an Au3La4Rh(0 0 1) slab in Pmm2 was studied in RPBE, where its DFT-RPBE adsorption energy Ead of molecularly adsorbed N2 equals -0.34 eV.

Within RPBE, a B5Ir2PtRu2(1 0 1) slab in Imm2 is found to have a DFT-RPBE adsorption energy Ead of molecularly adsorbed N2 of -0.38 eV.

Within RPBE, a Cu2LaSn2(1 1 2) slab in P4/nmm is found to have a DFT-RPBE adsorption energy Ead of molecularly adsorbed N2 of -0.14 eV.

a B2 GaRu(1 1 0) slab was studied in RPBE, where its DFT-RPBE adsorption energy Ead of molecularly adsorbed N2 equals -0.55 eV.

The (001) surface of Mn2Co3Ga in Immm was studied in RPBE, where its DFT-RPBE adsorption energy Ead of molecularly adsorbed N2 equals -0.24 eV.

Within RPBE, a B2LuOs3(10-10) slab in P6/mmm is found to have a DFT-RPBE adsorption energy Ead of molecularly adsorbed N2 of -1.32 eV.

a Nb7Te6(1 1 0) slab in P-1 was studied in RPBE, where its DFT-RPBE adsorption energy Ead of molecularly adsorbed N2 equals -0.36 eV.

a Ni2Si3(10-13) slab in P63/mmc was studied in RPBE, where its DFT-RPBE adsorption energy Ead of molecularly adsorbed N2 equals -0.06 eV.

The (31-1) surface of Y2Hf2N3 in C2/m was studied in RPBE, where its DFT-RPBE adsorption energy Ead of molecularly adsorbed N2 equals -2.01 eV.

Within RPBE, a Si2Ti3(2 1 1) slab in P4/mbm is found to have a DFT-RPBE adsorption energy Ead of molecularly adsorbed N2 of -1.59 eV.

Within RPBE, a Ti3P-type GeTa3(1 1 0) slab is found to have a DFT-RPBE adsorption energy Ead of molecularly adsorbed N2 of -0.85 eV.

Within RPBE, an Ag2BaGe2(1 0 3) slab in I4/mmm is found to have a DFT-RPBE adsorption energy Ead of molecularly adsorbed N2 of -0.09 eV.

a CNbTi2(0 0 1) slab in C2/m was studied in RPBE, where its DFT-RPBE adsorption energy Ead of molecularly adsorbed N2 equals -2.56 eV.

Within RPBE, the (0001) surface of Ca2Rh3Zn in R-3m is found to have a DFT-RPBE adsorption energy Ead of molecularly adsorbed N2 of -0.56 eV.

Within RPBE, an InTcZr2(0 0 1) slab in P4/mmm is found to have a DFT-RPBE adsorption energy Ead of molecularly adsorbed N2 of -1.68 eV.

Within RPBE, the (11-20) surface of SmMgPt in P-62m is found to have a DFT-RPBE adsorption energy Ead of molecularly adsorbed N2 of -0.64 eV.

The (111) surface of Zr4Ir7Ge6 in Im-3m was studied in RPBE, where its DFT-RPBE adsorption energy Ead of molecularly adsorbed N2 equals -0.31 eV.